Computed values

r2SCAN+D3(BJ)-ATM run on MgY2Sn9 in P4/mmm, No. 123, neutral O interstitial (O_i), calculated in a cell of 24 atoms finished: density of states within about 0.4 eV of the Fermi level = 0.421 states/eV per atom
optB88-vdW run on Sr2MgIr4Sb3 in C222, Pd substituting for Ir (site 1 of 3), 1 in 12 finished: density of states within about 0.4 eV of the Fermi level = 0.549 states/eV per atom
DFT-LDA run on Cu7BiO12 in Im-3, No. 204, neutral O monovacancy (V_O), calculated in a cell of 40 atoms finished: density of states within about 0.4 eV of the Fermi level = 0.505 states/eV per atom
GGA-PBEsol run on V6IrAl in Pm-3, No. 200, neutral vanadium monovacancy (v_V), calculated in a cell of 32 atoms finished: density of states within about 0.4 eV of the Fermi level = 0.981 states/eV per atom
HSE run on Ca3Pt3Cu in Cmcm, No. 63, neutral Cu monovacancy (V_Cu), calculated in a cell of 42 atoms finished: density of states within about 0.4 eV of the Fermi level = 0.302 states/eV per atom
r²SCAN run on CaNi3Si2 in P6/mmm, No. 191, Zr dopant on a Ca site (Zr_Ca), 1/6 substitution finished: density of states within about 0.4 eV of the Fermi level = 0.550 states/eV per atom
r²SCAN run on PdPtSb2 in P-3m1, No. 164 finished: density of states within about 0.4 eV of the Fermi level = 0.485 states/eV per atom
BEEF-vdW run on MnPd2Au3Ni6 in Pmm2, No. 25 finished: density of states within about 0.4 eV of the Fermi level = 1.348 states/eV per atom, spin polarisation near the Fermi level = -42.83 %, largest spin moment on one atom = 3.430 μB
r²SCAN run on Ti in P6/mmm finished: density of states within about 0.4 eV of the Fermi level = 1.025 states/eV per atom
r2SCAN-L run on Sc3AgIn2 in P4/mmm, No. 123 finished: density of states within about 0.4 eV of the Fermi level = 0.834 states/eV per atom
AM05 run on CrTi2ZrN4 in P4/mmm, No. 123 finished: density of states within about 0.4 eV of the Fermi level = 0.446 states/eV per atom, spin polarisation near the Fermi level = 6.05 %, largest spin moment on one atom = 2.546 μB
r²SCAN run on IrCo6Ni5 in Cmmm, No. 65, Ru dopant on a Co site (Ru_Co) (next to 4 Co, 2 Ir and 6 Ni), 1/18 substitution finished: density of states within about 0.4 eV of the Fermi level = 0.860 states/eV per atom, spin polarisation near the Fermi level = -57.44 %, net spin moment of the cell = 46.91 μB, largest spin moment on one atom = 2.055 μB
DFT-LDA run on Ti2RuAl3 in P6_3/mmc, No. 194, neutral Ti monovacancy (V_Ti), calculated in a cell of 36 atoms finished: density of states within about 0.4 eV of the Fermi level = 0.914 states/eV per atom
DFT-LDA run on Ti4Ga2CN in P-3m1 finished: density of states within about 0.4 eV of the Fermi level = 0.407 states/eV per atom
r²SCAN run on TiAl3-type Pd3In in I4/mmm, No. 139 finished: density of states within about 0.4 eV of the Fermi level = 0.506 states/eV per atom
MS0 run on ZrAuGa2 in P4/mmm, No. 123, neutral Zr-on-Au antisite (Zr_Au), calculated in a cell of 32 atoms finished: density of states within about 0.4 eV of the Fermi level = 0.368 states/eV per atom
r²SCAN run on SrCuTiH6 in F-43m, No. 216 finished: density of states within about 0.4 eV of the Fermi level = 0.533 states/eV per atom, spin polarisation near the Fermi level = 80.30 %, largest spin moment on one atom = 0.784 μB
SCAN+rVV10 run on 6R-tantalum diselenide, Bi dopant on a Se site (Bi_Se) (site 1 of 4), 1/16 substitution (remark: doubtful: the cells may differ in a second way, such as a distortion that only some of them made, so their differences needn't come from the stated change) finished: density of states within about 0.4 eV of the Fermi level = 0.517 states/eV per atom
GGA-PBEsol run on PtCu3 in Pm-3m, No. 221, Ta dopant on a Pt site (Ta_Pt), 1/8 substitution finished: density of states within about 0.4 eV of the Fermi level = 0.451 states/eV per atom
GGA-PBEsol run on BeCdPb2As4 in I-42m, No. 121 finished: density of states within about 0.4 eV of the Fermi level = 0.175 states/eV per atom
rev-vdW-DF2 run on Cu2ZnSnSe3Te in Cm, No. 8, As dopant on a Te site (As_Te), 1/4 substitution finished: density of states within about 0.4 eV of the Fermi level = 0.270 states/eV per atom
BEEF-vdW run on Ti3MoRh2 in P-3m1, No. 164, Ag dopant on a Rh site (Ag_Rh) (next to 8 Ti), 1/12 substitution finished: density of states within about 0.4 eV of the Fermi level = 0.646 states/eV per atom
HSE run on MoReS3Te in Pm, No. 6, Sb dopant on a Mo site (Sb_Mo) (3-fold site), 1/4 substitution finished: density of states within about 0.4 eV of the Fermi level = 0.212 states/eV per atom
r²SCAN run on Ca3MnN4 in Pmn21, Sc substituting for Ca (site 1 of 2), 1 in 12 finished: density of states within about 0.4 eV of the Fermi level = 0.262 states/eV per atom, spin polarisation near the Fermi level = 99.97 %, net spin moment of the cell = 5 μB, largest spin moment on one atom = 1.442 μB
TASK run on NiHfAs2 in Pnma, No. 62 finished: density of states within about 0.4 eV of the Fermi level = 0.427 states/eV per atom
GGA-PBEsol run on Zr3VNi8Ga4 in Pm-3m, No. 221 finished: density of states within about 0.4 eV of the Fermi level = 0.698 states/eV per atom, energy of mixing from VNi2Ga and ZrNi2Ga in the Fm-3m structure = -11.45 meV/atom
r2SCAN+SOC run on Au3Ag in Cmmm, No. 65, neutral Ag monovacancy (V_Ag), calculated in a cell of 32 atoms finished: density of states within about 0.4 eV of the Fermi level = 0.277 states/eV per atom
r2SCAN+rVV10 run on MnGaGe in P4/nmm, No. 129, Ta dopant on a Ge site (Ta_Ge), 1/8 substitution finished: density of states within about 0.4 eV of the Fermi level = 0.464 states/eV per atom, spin polarisation near the Fermi level = -21.70 %, net spin moment of the cell = 23.9 μB, largest spin moment on one atom = 3.515 μB
vdW-DF3-opt2 run on LaPtGe2 in P2_1/m, No. 11, Sn dopant on a Ge site (Sn_Ge) (3-fold site), 1/16 substitution finished: density of states within about 0.4 eV of the Fermi level = 0.396 states/eV per atom
HSE run on AuAl in P-6m2, No. 187, In dopant on an Al site (In_Al), x_In = 5.56% finished: density of states within about 0.4 eV of the Fermi level = 0.263 states/eV per atom
HSE run on Hf4TiC2N3 in Immm, No. 71, S dopant on a C site (S_C), 1/6 substitution finished: density of states within about 0.4 eV of the Fermi level = 0.268 states/eV per atom
DFT-LDA run on Ca2TaPt3Si4 in P-4m2, No. 115 finished: density of states within about 0.4 eV of the Fermi level = 0.412 states/eV per atom